First-principles data

orthorhombic ordered Mg0.5Zn0.5O [Pmc2_1], barium incorporated on the magnesium sublattice (Ba_Mg), ordered phase of the alloy
functional: HSE06
emission FWHM at 300 K for electron capture in charge state +1: 0.55 eV

cubic BN [F-43m], manganese at an interstitial site (Mn_i)
functional: HSE06
remark: a lower state may be missing; a charge may not be stable; this method missed its lab check on levels
spectral width of the emission at T = 300 K (h⁺ capture, initial q = 0): 0.67 eV

α-AlF3 [R-3c], Ca on Al's site
functional: DD-RSH-CAM
remark: this method missed its lab check on levels
emission FWHM at 300 K for electron capture in charge state 0: 1.15 eV

triclinic ordered GeSe0.75S0.25 [P-1], scandium incorporated on the germanium sublattice (Sc_Ge), ordered alloy, Wyckoff 2i, site coordination 1 S + 2 Se, d_avg = 2.53 Å
functional: HSE06
remark: this method missed its lab check on levels
spectral width of the emission at T = 300 K (h⁺ capture, initial q = 0): 0.23 eV

tetragonal HfO2, vanadium incorporated on the hafnium sublattice
functional: DD-RSH-CAM
remark: a charge may not be stable; this method missed its lab check on levels
emission FWHM at 300 K for electron capture in charge state 0: 0.89 eV